Simulation summary

Pt4NiCu5 (space group P4/mmm), +2% biaxial strain in the (001) plane, other dimensions held; LAK; net moment 0.11 μB per atom
TiAgNiGa (space group F-43m); PET-OMat-S (machine-learned potential); volume 14.7 Å³ per atom